First-principles data

crystal; symmetry; method; remark; result
Li₄P₂S₆; P3̄1m; time-dependent LDA; -; main peak of electron energy loss by TDDFT 19.1 eV
AgAu₂; I4/mmm; anisotropic Eliashberg theory in r2SCAN; -; superconducting temperature by anisotropic Eliashberg theory in r2SCAN 0.0 K
ZnGeP₂S₆; P3; r2SCAN+D4; -; volume 20.9 Å³/atom
ordered Cs₀.₅K₀.₅SnAs; Pm; HSE06 with spin-orbit coupling; -; "share of the valence edge's spins on one axis in HSE06 91 %; spin splitting at the valence edge in HSE06 23 meV; Rashba coefficient of the valence edge in HSE06 0.21 eV Å; overall share of the valence edge's spins on one axis in HSE06 90 %; valley splitting of the valence edge in HSE06 0.000 meV"
SrAg2Sb2; I4/mmm; DFT-r2SCAN; -; "density 6.89 g/cm³; energy above competing phases 36 meV/atom; cohesive energy 3.02 eV/atom; states at Fermi level 0.21 per eV per atom"
MgBeF4; I41/a; DFT-r2SCAN; -; magnetic moment 0.00 μB/atom
LiPtH; P6̄m2; DFT-r2SCAN; -; formation energy -0.47 eV/atom
Cs3Ta3O6(BO3)2; P31m; DFT-HSE06; -; calculated least direct gap 4.42 eV
CaCo₂PtO₆; C2; DFT-r2SCAN; -; "density 6.29 g/cm³; energy above competing phases 11 meV/atom; cohesive energy 4.98 eV/atom"
NaCu₂TaSe₄; P4̄2m; r2SCAN+rVV10; -; "lowest optical vibration at Γ 65 cm⁻¹; highest vibration at Γ, with the longitudinal shift 309 cm⁻¹"
Sr3OI3Cl; P-1; DFT-r2SCAN; -; volume 33.9 Å³/atom
InHfTaN4; Ima2; DFT-r2SCAN; without LO-TO splitting; highest zone-center phonon 786 cm-1